Relaxed structures from a DFT study of Li on Ga's site at the threading edge (a-type) dislocation in GaN (P63mc)

They can include metastable forms and reference structures, such as a clean host or a free molecule. Learned potentials proposed many of the starting structures, and made any amorphous part.

The defect in the dipole's cell (Ga339LiN340), relaxed in r2SCAN:
680
Lattice="27.1075 0 -0.0001 1.6682 27.6389 -0.0003 0 0 10.3674" pbc="T T T"
Ga 19.47 0.202 0.003
Ga 22.83 0.231 0.002
Ga 16.107 0.297 0.003
Ga 26.227 0.371 0.002
Ga 2.53 0.543 0.002
Ga 12.707 0.489 0.002
Ga 5.934 0.688 0.001
Ga 9.306 0.669 0.002
Ga 17.83 2.944 -0.001
Ga 21.148 2.91 -0.001
Ga 7.626 3.458 0
Ga 1.45 17.223 0.001
Ga 4.512 17.375 0.001
Ga 7.616 17.43 -0.001
Ga 10.718 17.386 0
Ga 2.85 20.08 -0.001
Ga 12.363 20.106 -0.001
Ga 6.02 20.165 -0.001
Ga 9.2 20.174 -0.001
Ga 24.683 22.532 0.019
Ga 17.564 22.582 0.013
Ga 28.088 22.713 0.004
Ga 4.312 22.843 0.001
Ga 14.194 22.769 0.002
Ga 7.608 22.902 0
Ga 10.892 22.877 0.001
Ga 22.83 25.116 0.008
Ga 19.422 25.152 0.01
Ga 26.26 25.275 0.005
Ga 2.56 25.447 0.002
Ga 16.001 25.354 0.005
Ga 12.617 25.535 0.002
Ga 5.935 25.579 0.001
Ga 9.275 25.614 0.001
Ga 21.103 22.351 0.051
Ga 21.212 19.176 0.204
N 18.024 8.427 1.946
N 21.159 8.371 1.944
N 24.3 8.415 1.945
N 14.932 8.576 1.946
N 27.409 8.559 1.944
N 3.323 8.792 1.937
N 11.917 8.793 1.938
N 6.14 9.194 1.889
N 9.102 9.19 1.89
N 19.629 11.168 1.935
N 22.698 11.155 1.933
N 16.593 11.32 1.938
N 25.747 11.284 1.937
N 1.631 11.529 1.938
N 13.605 11.547 1.939
N 4.565 11.83 1.923
N 10.674 11.833 1.924
N 7.621 11.95 1.919
N 21.165 13.9 1.917
N 18.158 14.046 1.927
N 24.187 13.991 1.919
N 15.19 14.305 1.938
N 27.151 14.274 1.937
N 3.022 14.524 1.936
N 12.212 14.537 1.936
N 6.074 14.664 1.934
N 9.164 14.668 1.934
N 19.698 16.73 1.899
N 22.654 16.651 1.896
N 25.564 17.019 1.937
N 16.776 17.059 1.939
N 1.451 17.243 1.941
N 13.777 17.268 1.941
N 4.51 17.385 1.942
N 7.616 17.437 1.942
N 10.72 17.397 1.942
N 18.45 19.789 1.923
N 23.906 19.765 1.92
N 26.874 19.943 1.94
N 15.447 19.984 1.94
N 2.865 20.081 1.946
N 12.349 20.11 1.946
N 6.024 20.162 1.948
N 9.196 20.173 1.948
N 19.471 0.176 1.969
N 22.827 0.201 1.968
N 16.111 0.268 1.97
N 26.225 0.336 1.965
N 2.528 0.508 1.966
N 12.712 0.457 1.969
N 9.307 0.646 1.973
N 5.933 0.664 1.972
N 17.831 2.922 1.963
N 21.147 2.888 1.962
N 24.478 2.94 1.962
N 14.487 3.043 1.965
N 0.745 3.074 1.963
N 11.087 3.243 1.97
N 4.162 3.264 1.969
N 7.627 3.446 1.983
N 19.522 5.623 1.956
N 22.785 5.623 1.955
N 16.257 5.703 1.958
N 26.067 5.704 1.957
N 2.285 5.867 1.962
N 12.955 5.861 1.963
N 5.699 6.143 1.974
N 9.553 6.134 1.975
N 21.195 19.521 1.999
N 21.102 22.337 2.001
N 24.699 22.503 1.972
N 17.562 22.552 1.974
N 28.097 22.689 1.962
N 4.314 22.824 1.959
N 14.188 22.752 1.962
N 7.606 22.887 1.959
N 10.888 22.863 1.959
N 19.426 25.126 1.98
N 22.829 25.089 1.978
N 26.26 25.242 1.969
N 16.005 25.323 1.97
N 2.559 25.415 1.964
N 12.618 25.511 1.967
N 5.933 25.554 1.965
N 9.274 25.593 1.966
Ga 22.642 18.453 2.516
Ga 19.481 2.027 2.593
Ga 22.82 2.049 2.592
Ga 16.137 2.118 2.593
Ga 26.192 2.174 2.593
Ga 2.489 2.349 2.596
Ga 12.75 2.305 2.596
Ga 5.92 2.525 2.599
Ga 9.327 2.51 2.599
Ga 21.152 4.73 2.591
Ga 17.871 4.765 2.591
Ga 24.443 4.781 2.591
Ga 0.659 4.91 2.591
Ga 14.57 4.885 2.591
Ga 4.052 5.103 2.596
Ga 11.196 5.086 2.596
Ga 7.631 5.315 2.635
Ga 16.428 7.543 2.592
Ga 19.575 7.463 2.591
Ga 22.743 7.463 2.59
Ga 25.902 7.542 2.591
Ga 1.907 7.69 2.593
Ga 13.333 7.689 2.593
Ga 4.918 7.907 2.593
Ga 10.325 7.902 2.594
Ga 21.161 10.204 2.588
Ga 24.258 10.25 2.589
Ga 18.07 10.263 2.59
Ga 15.028 10.418 2.59
Ga 27.317 10.398 2.59
Ga 3.203 10.634 2.587
Ga 12.039 10.638 2.587
Ga 6.12 10.986 2.587
Ga 9.122 10.983 2.587
Ga 19.628 12.991 2.583
Ga 22.699 12.977 2.581
Ga 25.741 13.115 2.585
Ga 16.604 13.155 2.587
Ga 1.61 13.373 2.587
Ga 13.628 13.393 2.587
Ga 4.583 13.642 2.59
Ga 10.656 13.646 2.589
Ga 7.62 13.75 2.589
Ga 21.164 15.704 2.572
Ga 24.195 15.805 2.574
Ga 18.154 15.866 2.58
Ga 27.131 16.117 2.585
Ga 15.21 16.151 2.586
Ga 3.019 16.35 2.591
Ga 12.214 16.366 2.59
Ga 6.075 16.483 2.591
Ga 9.159 16.487 2.591
Ga 19.731 18.527 2.57
Ga 16.884 18.905 2.592
Ga 25.444 18.861 2.596
Ga 1.355 19.075 2.592
Ga 13.862 19.103 2.591
Ga 4.465 19.214 2.591
Ga 10.757 19.227 2.591
Ga 7.613 19.265 2.59
Ga 23.017 21.441 2.552
Ga 19.222 21.51 2.572
Ga 26.463 21.745 2.577
Ga 15.806 21.792 2.582
Ga 2.691 21.905 2.587
Ga 12.505 21.937 2.588
Ga 5.976 21.992 2.589
Ga 9.24 22.004 2.589
Ga 21.121 24.197 2.597
Ga 24.583 24.329 2.594
Ga 17.668 24.386 2.592
Ga 28.005 24.517 2.591
Ga 14.268 24.586 2.592
Ga 4.275 24.658 2.591
Ga 7.61 24.724 2.592
Ga 10.927 24.701 2.592
Ga 22.819 26.95 2.593
Ga 19.445 26.986 2.594
Ga 26.221 27.081 2.593
Ga 16.042 27.168 2.594
Ga 2.525 27.25 2.594
Ga 5.925 27.399 2.594
Ga 9.284 27.442 2.594
Ga 12.643 27.358 2.594
Ga 7.62 8.466 2.718
N 22.69 18.365 4.405
N 21.153 4.744 4.548
N 17.874 4.779 4.549
N 24.441 4.798 4.548
N 16.435 7.537 4.537
N 19.576 7.462 4.538
N 22.741 7.463 4.537
N 25.896 7.539 4.536
N 1.889 7.679 4.532
N 13.352 7.675 4.534
N 4.883 7.881 4.523
N 10.36 7.874 4.524
N 7.62 8.168 4.511
N 18.062 10.248 4.531
N 21.16 10.194 4.529
N 24.265 10.236 4.529
N 15.02 10.398 4.532
N 27.328 10.378 4.53
N 3.213 10.614 4.528
N 12.03 10.617 4.529
N 6.135 10.943 4.506
N 9.107 10.94 4.506
N 19.617 12.97 4.518
N 22.707 12.956 4.516
N 16.585 13.131 4.527
N 25.765 13.088 4.521
N 1.629 13.352 4.53
N 13.613 13.371 4.531
N 4.598 13.62 4.523
N 10.641 13.624 4.524
N 7.62 13.73 4.519
N 21.157 15.671 4.49
N 18.132 15.834 4.515
N 24.23 15.765 4.492
N 15.205 16.132 4.531
N 27.141 16.098 4.528
N 3.025 16.336 4.533
N 12.207 16.349 4.533
N 6.078 16.473 4.532
N 9.155 16.476 4.532
N 19.692 18.452 4.485
N 16.912 18.891 4.543
N 1.335 19.067 4.547
N 13.875 19.092 4.543
N 4.457 19.211 4.543
N 10.761 19.222 4.542
N 7.611 19.263 4.542
N 23.025 21.506 4.525
N 9.241 22.014 4.55
N 19.481 2.047 4.557
N 16.135 2.14 4.558
N 22.821 2.072 4.556
N 26.193 2.204 4.555
N 12.747 2.333 4.561
N 2.49 2.381 4.559
N 5.922 2.548 4.569
N 9.324 2.532 4.57
N 0.654 4.931 4.55
N 14.575 4.901 4.552
N 4.048 5.128 4.56
N 11.199 5.109 4.561
N 7.629 5.326 4.594
N 25.414 18.847 4.558
N 19.215 21.54 4.561
N 15.814 21.804 4.555
N 26.457 21.758 4.554
N 2.683 21.918 4.552
N 12.51 21.947 4.552
N 5.974 22.004 4.55
N 21.12 24.201 4.579
N 17.667 24.417 4.564
N 24.582 24.361 4.566
N 28.004 24.545 4.557
N 14.267 24.611 4.558
N 4.276 24.683 4.556
N 7.611 24.744 4.555
N 10.927 24.721 4.556
N 19.443 27.007 4.564
N 22.818 26.971 4.564
N 26.223 27.112 4.559
N 16.039 27.198 4.561
N 2.527 27.283 4.558
N 5.928 27.427 4.56
N 12.639 27.384 4.562
N 9.284 27.465 4.561
Ga 23.784 19.731 5.139
Ga 19.47 0.201 5.186
Ga 22.829 0.229 5.185
Ga 16.108 0.295 5.186
Ga 26.226 0.37 5.185
Ga 2.53 0.542 5.186
Ga 12.708 0.488 5.186
Ga 5.934 0.687 5.185
Ga 9.306 0.669 5.185
Ga 17.83 2.943 5.183
Ga 21.148 2.909 5.183
Ga 24.479 2.966 5.182
Ga 0.745 3.105 5.182
Ga 14.487 3.068 5.182
Ga 4.163 3.298 5.182
Ga 11.085 3.275 5.182
Ga 7.626 3.457 5.184
Ga 19.524 5.633 5.18
Ga 22.784 5.635 5.179
Ga 16.262 5.712 5.178
Ga 26.063 5.717 5.177
Ga 2.279 5.879 5.173
Ga 12.962 5.87 5.174
Ga 5.701 6.171 5.17
Ga 9.551 6.16 5.171
Ga 18.025 8.42 5.181
Ga 21.159 8.369 5.18
Ga 24.299 8.411 5.18
Ga 27.405 8.546 5.181
Ga 14.936 8.561 5.182
Ga 3.315 8.77 5.18
Ga 11.927 8.771 5.181
Ga 6.171 9.138 5.159
Ga 9.071 9.132 5.16
Ga 22.702 11.142 5.178
Ga 19.625 11.155 5.179
Ga 16.585 11.3 5.181
Ga 25.758 11.266 5.18
Ga 1.641 11.507 5.178
Ga 13.597 11.524 5.179
Ga 4.585 11.802 5.176
Ga 10.655 11.804 5.176
Ga 7.622 11.926 5.174
Ga 21.167 13.88 5.176
Ga 18.147 14.017 5.18
Ga 24.202 13.967 5.179
Ga 27.163 14.248 5.175
Ga 15.178 14.283 5.178
Ga 3.037 14.502 5.181
Ga 12.198 14.515 5.181
Ga 6.081 14.65 5.181
Ga 9.158 14.653 5.181
Ga 22.676 16.602 5.192
Ga 19.694 16.659 5.192
Ga 16.779 17.036 5.178
Ga 25.553 16.979 5.164
Ga 1.449 17.221 5.184
Ga 13.777 17.248 5.184
Ga 4.512 17.374 5.184
Ga 7.616 17.43 5.184
Ga 10.718 17.386 5.184
Ga 21.229 19.129 5.191
Ga 18.52 19.77 5.193
Ga 26.83 19.94 5.184
Ga 15.479 19.974 5.189
Ga 2.848 20.081 5.185
Ga 12.363 20.107 5.187
Ga 6.019 20.165 5.185
Ga 9.2 20.175 5.185
Ga 21.107 22.321 5.215
Ga 24.675 22.517 5.177
Ga 17.567 22.575 5.181
Ga 28.085 22.711 5.183
Ga 4.311 22.843 5.184
Ga 14.195 22.769 5.183
Ga 7.607 22.902 5.184
Ga 10.892 22.877 5.184
Ga 19.425 25.147 5.189
Ga 22.826 25.111 5.19
Ga 26.258 25.272 5.187
Ga 2.559 25.446 5.186
Ga 16.002 25.353 5.187
Ga 12.617 25.534 5.185
Ga 5.935 25.579 5.185
Ga 9.275 25.614 5.185
N 21.64 19.522 6.939
N 23.154 19.824 7.018
N 26.222 0.33 7.149
N 17.83 2.921 7.147
N 21.147 2.886 7.145
N 24.478 2.938 7.145
N 14.487 3.043 7.149
N 0.744 3.071 7.147
N 19.522 5.621 7.139
N 22.784 5.621 7.139
N 16.256 5.703 7.142
N 26.068 5.702 7.141
N 2.286 5.864 7.146
N 12.956 5.862 7.147
N 18.023 8.425 7.129
N 21.158 8.367 7.128
N 24.301 8.41 7.128
N 14.933 8.579 7.13
N 27.411 8.554 7.128
N 3.324 8.791 7.121
N 11.918 8.795 7.122
N 6.14 9.195 7.073
N 9.103 9.191 7.073
N 22.699 11.142 7.116
N 19.625 11.161 7.118
N 16.598 11.329 7.123
N 25.753 11.271 7.12
N 1.632 11.527 7.122
N 13.607 11.551 7.122
N 4.565 11.832 7.107
N 10.675 11.835 7.107
N 7.622 11.951 7.103
N 21.158 13.871 7.101
N 24.201 13.953 7.107
N 18.174 14.069 7.115
N 15.197 14.314 7.122
N 27.152 14.267 7.119
N 3.02 14.527 7.12
N 12.216 14.54 7.12
N 6.073 14.667 7.118
N 9.165 14.67 7.118
N 22.663 16.577 7.051
N 19.76 16.778 7.106
N 25.545 16.976 7.103
N 16.81 17.066 7.117
N 1.429 17.241 7.126
N 13.796 17.269 7.125
N 4.502 17.386 7.126
N 7.615 17.437 7.126
N 10.727 17.397 7.126
N 18.694 19.76 7.127
N 26.713 19.916 7.131
N 15.538 19.969 7.133
N 2.813 20.073 7.133
N 12.381 20.104 7.134
N 6.009 20.159 7.134
N 9.202 20.17 7.134
N 14.197 22.744 7.145
N 28.074 22.667 7.145
N 4.305 22.817 7.143
N 7.605 22.883 7.143
N 10.892 22.859 7.143
N 2.553 25.406 7.148
N 5.93 25.55 7.149
N 9.274 25.59 7.15
N 19.471 0.174 7.153
N 22.826 0.198 7.151
N 16.11 0.268 7.153
N 2.526 0.504 7.15
N 12.712 0.456 7.153
N 9.308 0.645 7.157
N 5.933 0.662 7.156
N 11.087 3.243 7.154
N 4.162 3.262 7.152
N 7.627 3.445 7.167
N 5.699 6.143 7.157
N 9.553 6.135 7.158
N 21.083 22.35 7.191
N 17.57 22.542 7.15
N 24.664 22.463 7.152
N 19.42 25.13 7.16
N 22.826 25.084 7.161
N 26.253 25.229 7.151
N 16.006 25.32 7.153
N 12.62 25.507 7.15
Ga 21.202 15.686 7.745
Ga 19.481 2.026 7.777
Ga 22.82 2.047 7.776
Ga 16.136 2.118 7.777
Ga 26.191 2.171 7.777
Ga 2.488 2.346 7.779
Ga 12.75 2.304 7.779
Ga 5.92 2.524 7.782
Ga 9.327 2.509 7.783
Ga 21.152 4.729 7.774
Ga 17.871 4.765 7.775
Ga 24.443 4.779 7.774
Ga 0.66 4.907 7.775
Ga 14.569 4.885 7.775
Ga 4.052 5.101 7.78
Ga 11.195 5.087 7.78
Ga 7.63 5.315 7.819
Ga 16.427 7.542 7.776
Ga 19.574 7.461 7.775
Ga 22.742 7.46 7.774
Ga 25.903 7.539 7.775
Ga 1.908 7.687 7.777
Ga 13.334 7.691 7.777
Ga 4.919 7.907 7.777
Ga 10.325 7.903 7.777
Ga 21.159 10.2 7.771
Ga 24.26 10.244 7.772
Ga 18.068 10.261 7.774
Ga 15.031 10.424 7.774
Ga 27.321 10.391 7.775
Ga 3.204 10.633 7.771
Ga 12.041 10.641 7.771
Ga 6.12 10.987 7.77
Ga 9.123 10.985 7.771
Ga 19.625 12.983 7.77
Ga 22.699 12.963 7.761
Ga 25.75 13.098 7.772
Ga 16.615 13.17 7.77
Ga 1.613 13.371 7.77
Ga 13.635 13.399 7.77
Ga 4.583 13.645 7.773
Ga 10.659 13.649 7.773
Ga 7.621 13.752 7.773
Ga 24.165 15.775 7.752
Ga 18.199 15.901 7.766
Ga 27.125 16.1 7.775
Ga 15.237 16.162 7.77
Ga 3.009 16.355 7.775
Ga 12.226 16.37 7.773
Ga 6.072 16.486 7.774
Ga 9.162 16.49 7.774
Ga 20.069 18.571 7.78
Ga 25.35 18.743 7.789
Ga 17.021 18.901 7.763
Ga 1.288 19.068 7.773
Ga 13.913 19.102 7.771
Ga 4.439 19.213 7.773
Ga 10.773 19.227 7.773
Ga 7.61 19.265 7.773
Ga 19.22 21.558 7.777
Ga 22.931 21.574 7.803
Ga 26.435 21.741 7.78
Ga 15.815 21.79 7.773
Ga 2.679 21.901 7.774
Ga 12.51 21.934 7.773
Ga 5.972 21.99 7.774
Ga 9.24 22.002 7.774
Ga 21.106 24.218 7.779
Ga 24.58 24.319 7.773
Ga 17.665 24.386 7.775
Ga 27.999 24.505 7.775
Ga 14.27 24.582 7.775
Ga 4.272 24.653 7.775
Ga 7.609 24.722 7.776
Ga 10.928 24.698 7.776
Ga 22.82 26.949 7.777
Ga 19.441 26.99 7.778
Ga 26.219 27.074 7.777
Ga 2.522 27.245 7.777
Ga 16.042 27.167 7.778
Ga 5.924 27.396 7.777
Ga 9.284 27.44 7.778
Ga 12.644 27.356 7.778
Ga 7.62 8.467 7.902
Li 22.689 18.216 7.903
N 19.481 2.048 9.74
N 16.135 2.142 9.741
N 22.822 2.073 9.739
N 26.193 2.205 9.738
N 12.747 2.333 9.745
N 2.49 2.381 9.743
N 21.153 4.745 9.732
N 17.874 4.779 9.733
N 24.441 4.798 9.732
N 0.655 4.931 9.734
N 14.575 4.902 9.736
N 4.048 5.128 9.743
N 11.199 5.109 9.745
N 16.435 7.537 9.721
N 19.576 7.463 9.722
N 22.741 7.463 9.721
N 25.896 7.539 9.72
N 1.889 7.679 9.716
N 13.352 7.676 9.717
N 4.884 7.881 9.706
N 10.36 7.874 9.707
N 7.62 8.168 9.694
N 18.063 10.249 9.715
N 21.159 10.194 9.713
N 24.265 10.237 9.713
N 15.02 10.399 9.715
N 27.328 10.379 9.715
N 3.213 10.614 9.712
N 12.03 10.617 9.712
N 6.135 10.943 9.689
N 9.107 10.94 9.69
N 19.616 12.971 9.705
N 22.706 12.956 9.7
N 16.588 13.135 9.709
N 25.764 13.091 9.709
N 1.629 13.352 9.713
N 13.614 13.371 9.714
N 4.599 13.62 9.707
N 10.641 13.624 9.707
N 7.62 13.73 9.703
N 21.163 15.672 9.68
N 18.136 15.845 9.695
N 24.22 15.775 9.688
N 15.207 16.132 9.714
N 27.139 16.096 9.715
N 3.025 16.336 9.716
N 12.207 16.349 9.716
N 6.078 16.473 9.715
N 9.156 16.476 9.715
N 22.634 18.425 9.741
N 19.749 18.501 9.66
N 25.425 18.83 9.691
N 16.915 18.885 9.703
N 1.336 19.065 9.717
N 13.876 19.091 9.72
N 4.457 19.21 9.722
N 10.762 19.222 9.723
N 7.611 19.263 9.723
N 15.815 21.805 9.742
N 26.455 21.759 9.745
N 2.684 21.918 9.736
N 12.51 21.947 9.736
N 5.974 22.004 9.733
N 9.241 22.014 9.733
N 17.665 24.42 9.745
N 24.586 24.366 9.741
N 28.005 24.545 9.739
N 14.267 24.611 9.741
N 4.276 24.682 9.738
N 7.611 24.744 9.738
N 10.927 24.72 9.739
N 19.442 27.01 9.748
N 22.819 26.974 9.747
N 26.224 27.114 9.741
N 16.038 27.199 9.744
N 2.527 27.284 9.741
N 5.928 27.427 9.743
N 12.639 27.385 9.745
N 9.284 27.465 9.745
N 5.922 2.548 9.753
N 9.324 2.532 9.753
N 7.629 5.326 9.778
N 23.025 21.524 9.773
N 19.211 21.558 9.758
N 21.118 24.216 9.759
Ga 6.171 9.138 10.343
Ga 9.071 9.132 10.343
Ga 22.665 16.646 10.339
Ga 19.701 16.685 10.343
Ga 24.48 2.967 10.366
Ga 0.745 3.105 10.366
Ga 14.486 3.069 10.366
Ga 4.163 3.298 10.366
Ga 11.085 3.275 10.366
Ga 19.524 5.634 10.363
Ga 22.784 5.636 10.363
Ga 16.262 5.712 10.362
Ga 26.063 5.718 10.361
Ga 2.279 5.88 10.357
Ga 12.962 5.87 10.357
Ga 5.701 6.171 10.354
Ga 9.551 6.16 10.354
Ga 18.025 8.421 10.365
Ga 21.159 8.369 10.363
Ga 24.299 8.411 10.364
Ga 27.405 8.547 10.365
Ga 14.937 8.562 10.365
Ga 3.315 8.77 10.364
Ga 11.927 8.771 10.364
Ga 22.702 11.143 10.361
Ga 19.625 11.155 10.363
Ga 16.585 11.303 10.363
Ga 25.757 11.267 10.364
Ga 1.641 11.507 10.362
Ga 13.597 11.524 10.362
Ga 4.585 11.802 10.359
Ga 10.655 11.804 10.359
Ga 7.622 11.926 10.357
Ga 21.167 13.884 10.355
Ga 18.149 14.025 10.359
Ga 24.197 13.972 10.356
Ga 27.164 14.247 10.362
Ga 15.178 14.283 10.361
Ga 3.037 14.502 10.364
Ga 12.198 14.515 10.364
Ga 6.081 14.65 10.364
Ga 9.158 14.653 10.364
Ga 16.778 17.039 10.362
Ga 25.554 16.978 10.365
Ga 13.777 17.249 10.366
Ga 23.824 19.715 10.351
Ga 18.504 19.771 10.357
Ga 26.837 19.936 10.366
Ga 15.48 19.97 10.363
